Computed values

[r2SCAN+rVV10] Ge(100)-2×1:H, with a single H on every dimer atom, reaction Ge-H* + Si2H6 → Ge-SiH2(SiH3)* + H2, 1.28 nm² cell (remark: other bonds change too): H-H separation at the saddle point (bond formed in the reaction) = 0.81 Å, dTS(Si–Ge) of the bond formed in the reaction = 3.84 Å, Ge–H separation at the saddle point for the bond that breaks = 2.27 Å, Si–H separation at the saddle point for the bond that breaks = 2.00 Å, lower bound on the imaginary frequency of the transition state = 266 cm^-1, zero-point vibrational energy (ZPVE) correction to the transition-state energy vs separated reactants = 0.00 eV